C49 TiSi₂, As interstitial by DFT (r2SCAN) => volume occupied by a single inserted As atom 31.1 Å^3, change in total magnetization of the cell upon insertion of one As atom 0.00 μ_B
wolframite-type ScNbO4 (P2/c), interstitial As by DFT (r2SCAN) (remark: with one Nb atom pushed out of its site) => volume occupied by a single inserted As atom 23.0 Å^3
orthorhombic Rh₂As (#62), interstitial As by DFT (r2SCAN) => volume occupied by a single inserted As atom 36.5 Å^3, change in total magnetization of the cell upon insertion of one As atom 0.00 μ_B
monoclinic InIr₂O₆ (#11), As interstitial by DFT (r2SCAN) => volume occupied by a single inserted As atom 25.5 Å^3, change in total magnetization of the cell upon insertion of one As atom 1.6 μ_B
tetragonal Ga₂SiTe (#122), As interstitial by r2SCAN+rVV10 => volume occupied by a single inserted As atom 25.0 Å^3, change in total magnetization of the cell upon insertion of one As atom 1 μ_B